{"compound": "TaAg₂Al₅", "space_group": "I4/mmm", "method": "HSE06", "c33 [GPa]": 124.4, "c44 [GPa]": 61.08, "Poisson's ratio (Hill)": 0.248, "polycrystalline longitudinal elastic wave velocity vl [km s⁻¹]": 5.169, "vt (polycrystal) [km s⁻¹]": 2.992, "Debye temperature (elastic) [K]": 388.7}
{"compound": "Mn₆ZnGe", "space_group": "P6̄m2", "method": "MACE-MPA-0 (machine-learned potential)", "arithmetic mean of the Voigt and Reuss shear moduli [GPa]": 60.75, "Young's modulus (Voigt–Reuss–Hill average) [GPa]": 151.1, "c11 [GPa]": 198.0, "c12 [GPa]": 80.75, "c13 [GPa]": 26.40, "c33 [GPa]": 220.7}
{"compound": "SrMgAg2Au3", "space_group": "C2", "method": "MACE-MPA-0 (machine-learned potential)", "arithmetic mean of the Voigt and Reuss shear moduli [GPa]": 25.34, "Young's modulus (Voigt–Reuss–Hill average) [GPa]": 67.76, "Poisson's ratio (Hill)": 0.337, "polycrystalline longitudinal elastic wave velocity vl [km s⁻¹]": 3.152, "vt (polycrystal) [km s⁻¹]": 1.562, "Debye temperature (elastic) [K]": 189.2}
{"compound": "Zn2InSb2", "space_group": "Fmm2", "method": "LDA", "remark": "doubtful: it includes the strain energy of another functional's geometry", "formation energy from the elements [eV per atom]": 0.08}
{"compound": "ordered ZnTe₀.₃₇₅Se₀.₆₂₅", "space_group": "Cm", "method": "rVV10", "K0 [GPa]": 28}
{"compound": "SrMnWO₆", "space_group": "P312", "method": "HSE06", "mean atomic volume [Å³ per atom]": 13.3}
{"compound": "GaAl₇P₂As₆", "space_group": "Pm", "system": "+2% biaxial strain in the (100) plane", "method": "r2SCAN", "hole conductivity effective mass (directional harmonic mean) [m_e]": 0.279, "total energy per atom referenced to zero strain [meV/atom]": 7.871, "⟨σ∥⟩ (tension positive) [GPa]": 2.798}
{"compound": "IrAsTe", "space_group": "Pca2₁", "method": "optB88-vdW", "electron effective mass m* [m_e]": 0.88}
{"compound": "MgHgGe₂P₄", "space_group": "I4̄", "system": "-1.2% uniaxial strain along [001]", "method": "PBEsol", "strong-absorption edge at α = 10 × 10⁴ cm⁻¹ [eV]": 1.790, "589 nm reflectivity [%]": 44.83, "refractive index n (λ = 589 nm)": 4.589, "Im(ñ) at 589 nm": 1.426, "refractive index n (λ = 193 nm)": 1.431, "Im(ñ) at 193 nm": 2.362}
{"compound": "Cs₂N₃I", "space_group": "P4/mbm", "system": "on the lattice of Cs2N3Br", "method": "PBEsol", "K0 [GPa]": 24}
{"compound": "Ga4NAs2Bi", "space_group": "R3m", "method": "r2SCAN", "DOS near EF (about ±0.2 eV) [states/eV per atom]": 0.153}
{"compound": "La₂Co₁₇", "space_group": "R3̄m", "method": "HSE06", "DOS near EF (about ±0.4 eV) [states/eV per atom]": 0.305, "DOS spin polarization near EF [%]": -31.30, "largest single-site spin moment (m_max) [μB]": 2.107}
{"compound": "C₃H₃BrN₂O₃", "space_group": "P2₁/m", "system": "+0.5% biaxial strain in the (001) plane", "method": "LDA", "remark": "doubtful", "hole conductivity effective mass (directional harmonic mean) [m_e]": 2.905}
{"compound": "AgCuBi2O2S2", "space_group": "P-4m2", "method": "HSE06+D3(BJ)", "remark": "doubtful: it includes the strain energy of another functional's geometry", "formation energy from the elements [eV per atom]": -0.75}
{"compound": "BaCuZn₂", "space_group": "R3m", "method": "r2SCAN", "formation energy from the elements [eV per atom]": -0.19}
{"compound": "Zr₅Ru₄In", "space_group": "P4/mmm", "method": "HSE06", "remark": "doubtful", "DOS near EF (about ±0.2 eV) [states/eV per atom]": 0.229}
{"compound": "Ta₃Cr₇FeAl", "space_group": "P3m1", "method": "r2SCAN", "DOS near EF (about ±0.4 eV) [states/eV per atom]": 0.830}
{"compound": "MgZn₃STe₃", "space_group": "Amm2", "system": "-1% uniaxial strain along [100]", "method": "HSE06", "longest Zn–X distance (X = first-shell neighbor) [Å]": 2.703, "average transverse strain [%]": 0.283}
{"compound": "BaZrPbO₅", "space_group": "C2/c", "method": "PBEsol", "hole conductivity effective mass (directional harmonic mean) [m_e]": 0.676}
{"compound": "Ga₈N₃As₄Sb", "space_group": "P3m1", "method": "HSE06", "remark": "doubtful: it includes the strain energy of another functional's geometry", "formation energy from the elements [eV per atom]": -0.08}
{"compound": "PbTi₂SnO₆", "space_group": "Amm2", "system": "-1% uniaxial strain along [100]", "method": "HSE06", "calculated band-gap energy [eV]": 2.62}
{"compound": "Rh₃Co₄Ni", "space_group": "Pm", "system": "+2.25% shear strain between [100] and [010]", "method": "PBEsol", "average nearest-neighbor distance ⟨dNN⟩ [Å]": 2.453, "smallest first-neighbour distance of rhodium [Å]": 2.485, "longest Rh–X distance (X = first-shell neighbor) [Å]": 2.643}
{"compound": "La₃CeCu₂O₈", "space_group": "Amm2", "method": "PBEsol", "largest single-site spin moment (m_max) [μB]": 0.069}
{"compound": "FeCo₂Pt₃", "space_group": "Cm", "method": "MACE-MPA-0 (machine-learned potential)", "remark": "doubtful", "formation energy from the elements [eV per atom]": -0.04}
{"compound": "Pt₈Al", "space_group": "I4/mmm", "method": "GFN1-xTB (tight binding)", "remark": "without LO-TO splitting", "highest-frequency Γ mode without LO–TO splitting [1/cm]": 216}
{"compound": "ordered Al₀.₈Ga₀.₂Sb", "space_group": "I4̄", "method": "mBJ", "remark": "doubtful", "electron effective mass m* [m_e]": 0.20}
{"compound": "HgBH5", "space_group": "C2/c", "method": "B3PW91", "calculated Eg^dir [eV]": 1.900}
{"compound": "ordered Sn₀.₃₇₅Si₀.₆₂₅C", "space_group": "P3m1", "system": "at 1 GPa", "method": "r2SCAN+rVV10", "mean atomic volume [Å³ per atom]": 13.0}
{"compound": "CrInO4", "space_group": "P-3m1", "method": "r2SCAN", "hole conductivity effective mass (directional harmonic mean) [m_e]": 1.519}
{"compound": "InGaPSb", "space_group": "P222₁", "method": "PBEsol", "mean atomic volume [Å³ per atom]": 26.8}
{"compound": "ordered Li₃As₀.₅Sb₀.₅", "space_group": "P6̄m2", "method": "PBEsol", "Debye temperature (elastic) [K]": 392.0}
{"compound": "FePd₅", "space_group": "P4/mmm", "method": "HSE06", "DOS near EF (about ±0.2 eV) [states/eV per atom]": 0.536, "DOS spin polarization near EF [%]": -66.15, "largest single-site spin moment (m_max) [μB]": 3.527}